Calculated properties

Within DFT-r2SCAN, Cs2Rh2CuZnAs2S2 (P-4m2) is found to have a density ρ of 5.81 g cm⁻³, an E_compound − E_competing phases of 27 meV per atom, a crystal binding energy relative to isolated atoms of 3.75 eV per atom and a DOS at the Fermi level of 0.13 per eV per atom.
Hf4BiN2 (R-3m) was studied in HSE06+D3, where its density ρ equals 13.95 g cm⁻³ and its E_compound − E_competing phases equals 186 meV per atom.